Simulation summary

We ran scalar-relativistic r2SCAN on an isolated pair of neutral Cr and In atoms (lowest electronic state found, spin-unrestricted) and found that its expectation value of S² (2 Å apart) is 9.32, its expectation value of S² (2.2 Å apart) is 9.44, its expectation value of S² (2.4 Å apart) is 8.83 and its expectation value of S² (2.6 Å apart) is 8.91. We ran scalar-relativistic r2SCAN on a two-atom system of uncharged Ti and Mn in free space (lowest-lying state found, unrestricted orbitals) and found that its expectation value of S² (0.5 Å apart) is 3.75, its expectation value of S² (0.6 Å apart) is 0.76, its expectation value of S² (0.7 Å apart) is 0.75, its expectation value of S² (0.8 Å apart) is 0.75, its expectation value of S² (0.9 Å apart) is 0.75 and its expectation value of S² (1 Å apart) is 0.75. We ran scalar-relativistic r2SCAN on a two-atom system of uncharged As and Lu in free space (lowest-lying state found, unrestricted orbitals) and found that its expectation value of S² (1.4 Å apart) is 0.00, its expectation value of S² (1.5 Å apart) is 0.35, its expectation value of S² (1.6 Å apart) is 0.48, its expectation value of S² (1.8 Å apart) is 0.09, its expectation value of S² (2 Å apart) is 0.00 and its expectation value of S² (2.2 Å apart) is 0.00. We ran scalar-relativistic r2SCAN on an isolated pair of neutral Ne and S atoms (lowest electronic state found, spin-unrestricted) and found that its expectation value of S² (0.35 Å apart) is 2.00, its expectation value of S² (0.4 Å apart) is 2.00, its expectation value of S² (0.45 Å apart) is 2.00, its expectation value of S² (0.5 Å apart) is 0.31, its expectation value of S² (0.6 Å apart) is 0.00 and its expectation value of S² (0.7 Å apart) is 0.00. We ran scalar-relativistic r2SCAN on a two-atom system of uncharged B and Ti in free space (lowest-lying state found, unrestricted orbitals) and found that its expectation value of S² (0.8 Å apart) is 0.76, its expectation value of S² (0.9 Å apart) is 0.76, its expectation value of S² (1 Å apart) is 0.76, its expectation value of S² (1.1 Å apart) is 0.75, its expectation value of S² (1.2 Å apart) is 0.75 and its expectation value of S² (1.3 Å apart) is 0.75. When a two-atom system of uncharged F and Lu in free space (lowest-lying state found, unrestricted orbitals) is calculated with scalar-relativistic r2SCAN, the expectation value of S² (0.2 Å apart) is 0.00, the expectation value of S² (0.25 Å apart) is 0.00, the expectation value of S² (0.3 Å apart) is 0.00, the expectation value of S² (0.35 Å apart) is 0.00, the expectation value of S² (0.4 Å apart) is 2.00 and the expectation value of S² (0.45 Å apart) is 1.01. When a two-atom system of uncharged Al and Cd in free space (lowest-lying state found, unrestricted orbitals) is calculated with scalar-relativistic r2SCAN, the expectation value of S² (0.5 Å apart) is 0.76, the expectation value of S² (0.6 Å apart) is 0.76, the expectation value of S² (0.7 Å apart) is 0.76, the expectation value of S² (0.8 Å apart) is 3.76, the expectation value of S² (0.9 Å apart) is 3.76 and the expectation value of S² (1 Å apart) is 3.75. When a two-atom system of uncharged Ru and Pb in free space (lowest-lying state found, unrestricted orbitals) is calculated with scalar-relativistic r2SCAN, the expectation value of S² (0.4 Å apart) is 0.00, the expectation value of S² (0.45 Å apart) is 2.01, the expectation value of S² (0.5 Å apart) is 1.00, the expectation value of S² (0.6 Å apart) is 0.00, the expectation value of S² (0.7 Å apart) is 0.00 and the expectation value of S² (0.8 Å apart) is 0.00. When a two-atom system of uncharged C and Fe in free space (lowest-lying state found, unrestricted orbitals) is calculated with scalar-relativistic r2SCAN, the expectation value of S² (1.4 Å apart) is 2.08. We ran scalar-relativistic r2SCAN on the Co + Co system (two neutral atoms in free space) (lowest-lying state found, unrestricted orbitals) and found that its expectation value of S² (0.25 Å apart) is 2.01, its expectation value of S² (0.3 Å apart) is 6.00, its expectation value of S² (0.35 Å apart) is 2.01, its expectation value of S² (0.4 Å apart) is 2.01, its expectation value of S² (0.45 Å apart) is 2.00 and its expectation value of S² (0.5 Å apart) is 2.71. When a two-atom system of uncharged S and Au in free space (lowest-lying state found, unrestricted orbitals) is calculated with scalar-relativistic r2SCAN, the expectation value of S² (0.7 Å apart) is 0.75, the expectation value of S² (0.8 Å apart) is 0.75, the expectation value of S² (0.9 Å apart) is 0.76, the expectation value of S² (1 Å apart) is 0.76, the expectation value of S² (1.1 Å apart) is 0.76 and the expectation value of S² (1.2 Å apart) is 0.76. We ran scalar-relativistic r2SCAN on a two-atom system of uncharged In and Sn in free space (lowest-lying state found, unrestricted orbitals) and found that its expectation value of S² (1.4 Å apart) is 0.76, its expectation value of S² (1.5 Å apart) is 0.76, its expectation value of S² (1.6 Å apart) is 0.76, its expectation value of S² (1.8 Å apart) is 0.76, its expectation value of S² (2 Å apart) is 0.76 and its expectation value of S² (2.2 Å apart) is 3.75.